[DFT (LDA)] Ti3Co2Cu, (110) film, about 8 Å thick, with Ir for the outermost Co (remark: doubtful): WF = 3.9 eV
[optB86b-vdW] RhTi2 (001) (I4/mmm, tetragonal), 19.4 Å slab: WF = 4.2 eV
[DFT (r2SCAN)] Al2CrMn (110) (P4mm, tetragonal), 8.2 Å slab: WF = 4.7 eV
[DFT-PBEsol] GeS3Sc4, (100) film, around 8 angstroms thick, outermost scandium swapped out for indium: WF = 3.9 eV